Calculated properties

* clean Si(111)-2×2 with adatoms, band of the umbrella of CH3 bonded to Si (one mode per cell) at the reacting site after the step SiH3CH3(g) → SiH2CH3* + H* (at an adatom and the nearest rest atom (bare Si and bare Si)), A_cell = 1.5 nm²: rev-vdW-DF2 (remark: not checked against measurements; the product may have lower forms) infrared intensity (per cell, field normal to the surface) 1.8 km/mol
* F at an interstitial site in amorphous In-Ga-Zn oxide (In:Ga:Zn = 4:1:1 at. ratio), fluoride-type F with three In nearest neighbors (2.08, 2.15, 2.26 Å), defect in the -1 state: r2SCAN meta-GGA (remark: a learned potential made the glass) highest harmonic wavenumber of the defect's atoms, with the host held 501 cm-1, Bader charge of that F -0.79 e
* CH2CC(ads) → CHCC(ads) + H(ads) on Si-terminated TaSi2(10-12): rev-vdW-DF2 (remark: this method missed its lab check) activation barrier from the adsorbed reactant 0.70 eV
* the gas-phase dissociative ionization e⁻ + PMe → P + CH3⁺ + 2 e⁻: ωB97M-V//ωB97X-D3(BJ) (remark: not checked against measurements) thermochemical threshold energy at 0 K 12.53 eV
* gas-phase reaction CF2CCHC(CF2)OH → CF2CCCCF2 + H2O: ωB97M(2)//PBE0-D3(BJ) (remark: not checked against measurements) reaction enthalpy at 298 K 131.5 kJ/mol
* O vacancy with added 2 F near the interface of amorphous Al2O3 on β-Ga2O3(-201), in the amorphous Al2O3, 1.1 Å away from interface 1: HISS (remark: one site in one model; not checked against measurements) binding energy (positive if bound) relative to 2 free F atoms (charge 0 before and after) 11.68 eV, binding energy (positive if bound) relative to 2 free F atoms (Fermi level at the CBM of β-Ga2O3) 11.68 eV
* amorphous InGaZnO_x (In/Ga/Zn molar ratio 4/2/3), O atom (bonded to 1 In, 1 Ga and 1 Zn; 2.92 Å from the defect) at an O vacancy holding one H (charge -1; as H on metal; the missing O was bonded to 1 In, 1 Ga and 2 Zn; nearest metals Ga at 1.7 Å, Zn at 2.1 Å, In at 2.5 Å, Zn at 2.9 Å and Zn at 3.5 Å): r2SCAN meta-GGA (remark: such values missed their lab check; a learned potential made the glass; it may ionize in a larger cell; metals trap two of the electrons, and in HSE06 such forms are almost never as stable as charge +1) quadrupole coupling C_Q of ¹⁷O 4.96 MHz, field-gradient asymmetry η 0.44
* GeH(NH2)2 + H⁺ + 2e⁻ channel in the electron ionization of gas-phase GeH2(NH2)2: ωB97M-V//ωB97X-D3(BJ) (remark: not checked against measurements) thermochemical threshold energy at 0 K 16.87 eV
* HBr on non-crystalline SiO2 with 2.1 O–SiMe3 and 2.1 OH per nm², molecular adsorbate, areal density 0.69 nm⁻²: r²SCAN+rVV10 (remark: one small patch, and a learned potential made the glass; the surface is metastable, as it has a lower form) shortest hydrogen bond (Br-H···O, from the adsorbate's H to the acceptor) 1.82 Å, largest change in Br-H bond length on adsorption 0.031 Å
* bare non-crystalline InGaZnO4, surface Zn atom (bonded to 3 O, and to C of the adsorbate; 0.9 Å below the adsorbate-free surface's top heavy atom) beside intact adsorbed GaEt3, surface coverage 0.86 nm⁻²: r²SCAN+rVV10 (remark: one small patch, and a learned potential made the glass; partly dissociated, with a bond stretched by over 18%; at best metastable, as a reacted form is lower) shortest bond length Zn-O 1.88 Å, longest bond length Zn-O 2.10 Å, bond length Zn-C (to the adsorbate) 2.05 Å
* GeF4 in the solid state, molecular solid, I-43m, 1 f.u. per primitive cell: rev-vdW-DF2 (remark: this method missed its lab check on differences between like compounds) change in zero-point energy on sublimation -2.0 kJ/mol
* tetragonal Hf0.5Zr0.5O2 in P42/nmc with Al at 12.5% and Ge at 6.25% of the cation sites and O vacancies at 3.12% of the O sites for charge neutrality, stress-free, Hf13Zr13Al4Ge2O62 SQS supercell, one configuration: HSE06 hybrid DFT (remark: not checked against measurements; the tetragonal cell is distorted, and is tetragonal only on average) shortest edge of the pseudocubic cell 5.022 Å, middle edge of the pseudocubic cell 5.028 Å, longest edge of the pseudocubic cell 5.192 Å